Computed values

HSE06 predicts that Cr3Pd (space group #223) has a density of states within about 0.4 eV of the Fermi level of 1.052 states/eV per atom.